| Compound | Symmetry | Case | Functional | Computed band gap [eV] |
|---|---|---|---|---|
| SrAl2C2 | P-3m1, #164 | (0001)-plane biaxial strain: +1%, cell clamped out of plane | DFT-PBEsol | 0.39 |
| pyrite-type GeN2 | - | at 15 gigapascals | hybrid DFT (HSE06) | 4.43 |
| WRe2S5Te | Cm, #8 | - | SCAN+rVV10 | 0.00 |
| AgCuHgSnTe4 | I-4 | at 2 GPa | hybrid DFT (HSE06) | 0.41 |